{"formula": "triclinic Cu2Ru2O5", "sg": "P1, #1", "xc": "r2SCAN", "density [g/cm³]": 7.09, "energy relative to the most stable decomposition products [meV/atom]": 75, "E_coh [eV/atom]": 4.73, "DOS at EF [per eV per atom]": 0.32}
{"formula": "tetragonal Ni2HfO4", "sg": "P4_1, #76", "xc": "r²SCAN+U", "density [g/cm³]": 7.43, "energy relative to the most stable decomposition products [meV/atom]": 145}
{"formula": "tetragonal potassium oxide (K2O)", "sg": "P4_2/mnm, #136", "measured": "K2O (Fm-3m): density 2.35 g/cm³, cohesive energy 2.73 eV per atom (atomization energy of the solid, per formula unit)", "xc": "r2SCAN", "density [g/cm³]": 2.03, "energy relative to the most stable decomposition products [meV/atom]": 73, "E_coh [eV/atom]": 2.61}
{"formula": "hexagonal GdCo", "sg": "P6_3/mmc, #194", "xc": "r2SCAN", "density [g/cm³]": 8.40, "energy relative to the most stable decomposition products [meV/atom]": -5, "E_coh [eV/atom]": 4.46, "DOS at EF [per eV per atom]": 0.47}
{"formula": "Co2ZnB", "sg": "P-6m2", "xc": "r2SCAN", "density [g/cm³]": 8.05, "energy relative to the most stable decomposition products [meV/atom]": 152, "E_coh [eV/atom]": 4.30, "DOS at EF [per eV per atom]": 0.42}
{"formula": "orthorhombic Sr5P2O2", "sg": "Pbcm, #57", "xc": "r2SCAN", "density [g/cm³]": 3.78, "energy relative to the most stable decomposition products [meV/atom]": 36, "E_coh [eV/atom]": 4.39}
{"formula": "rhombohedral Bi2IrVTe6", "sg": "R-3m, #166", "xc": "r²SCAN+rVV10", "density [g/cm³]": 8.27, "energy relative to the most stable decomposition products [meV/atom]": 79, "E_coh [eV/atom]": 3.55, "DOS at EF [per eV per atom]": 0.32}
{"formula": "rhombohedral Fe5AlGeSi3", "sg": "R3m, #160", "xc": "r2SCAN", "density [g/cm³]": 7.26, "energy relative to the most stable decomposition products [meV/atom]": 94, "E_coh [eV/atom]": 4.64, "DOS at EF [per eV per atom]": 0.17}
{"formula": "triclinic Sr6Nb4O15", "sg": "P-1, #2", "xc": "r2SCAN", "density [g/cm³]": 5.47, "E_coh [eV/atom]": 6.28, "DOS at EF [per eV per atom]": 0.177}
{"formula": "Ga7C", "sg": "P63/mmc", "xc": "r2SCAN", "density [g/cm³]": 5.97, "energy relative to the most stable decomposition products [meV/atom]": 277, "E_coh [eV/atom]": 3.16, "DOS at EF [per eV per atom]": 0.29}
{"formula": "orthorhombic CuFeO(AsO4)", "sg": "Pnma, #62", "xc": "r2SCAN", "density [g/cm³]": 4.82, "energy relative to the most stable decomposition products [meV/atom]": 7, "E_coh [eV/atom]": 4.50}
{"formula": "ZrFe3Co8Al4", "sg": "P4/mmm", "xc": "r2SCAN", "density [g/cm³]": 7.29, "energy relative to the most stable decomposition products [meV/atom]": 36, "E_coh [eV/atom]": 4.87, "DOS at EF [per eV per atom]": 0.21}
{"formula": "tetragonal W5Si2", "sg": "I4/mmm, #139", "xc": "r2SCAN", "density [g/cm³]": 15.61, "energy relative to the most stable decomposition products [meV/atom]": 4, "E_coh [eV/atom]": 7.16, "DOS at EF [per eV per atom]": 0.25}
{"formula": "monoclinic SmHoMn2Fe2Ge2C2", "sg": "Cm, #8", "xc": "r2SCAN", "density [g/cm³]": 7.96, "energy relative to the most stable decomposition products [meV/atom]": 58, "DOS at EF [per eV per atom]": 0.36}
{"formula": "hexagonal ScNbVMn3", "sg": "P6_3mc, #186", "xc": "r2SCAN", "density [g/cm³]": 6.42, "energy relative to the most stable decomposition products [meV/atom]": 82, "E_coh [eV/atom]": 4.20, "DOS at EF [per eV per atom]": 0.74}
{"formula": "Al2Se3", "sg": "Cmc21", "case": "no spin", "measured": "Al2Se3 (defect wurtzite, P63mc): density 3.91 g/cm³; Al2Se3 (phase not stated): cohesive energy 3.93 eV per atom (heats of formation)", "xc": "r²SCAN+rVV10", "density [g/cm³]": 3.94, "E_coh [eV/atom]": 4.07}
{"formula": "Sr2YAlO5", "sg": "P21/c", "xc": "r2SCAN", "density [g/cm³]": 4.88, "energy relative to the most stable decomposition products [meV/atom]": 27, "E_coh [eV/atom]": 6.19}
{"formula": "Bi2NiO5", "sg": "Pna21", "xc": "r²SCAN+U+rVV10", "density [g/cm³]": 9.25, "energy relative to the most stable decomposition products [meV/atom]": 65}
{"formula": "Pb5HfO8", "sg": "P21212", "xc": "r²SCAN+rVV10", "density [g/cm³]": 8.95, "E_coh [eV/atom]": 4.97}
{"formula": "Cu5InTe4", "sg": "P1", "xc": "r²SCAN+rVV10", "density [g/cm³]": 6.79, "energy relative to the most stable decomposition products [meV/atom]": 32, "E_coh [eV/atom]": 3.47, "DOS at EF [per eV per atom]": 0.10}
{"formula": "triclinic Cu3Mo2O9", "sg": "P-1, #2", "xc": "r²SCAN+U", "density [g/cm³]": 4.66, "energy relative to the most stable decomposition products [meV/atom]": 5}
{"formula": "rhombohedral Zn11Ga2O14", "sg": "R3m, #160", "case": "ISPIN = 1", "xc": "r²SCAN+U", "density [g/cm³]": 5.79}
{"formula": "trigonal NiPd5", "sg": "P-3m1, #164", "xc": "r2SCAN", "density [g/cm³]": 11.36, "energy relative to the most stable decomposition products [meV/atom]": 8, "E_coh [eV/atom]": 4.20, "DOS at EF [per eV per atom]": 0.98}
{"formula": "Ba2LaTi3H3O6", "sg": "P-3m1", "xc": "r2SCAN", "density [g/cm³]": 5.72, "energy relative to the most stable decomposition products [meV/atom]": 90, "E_coh [eV/atom]": 5.51, "DOS at EF [per eV per atom]": 0.33}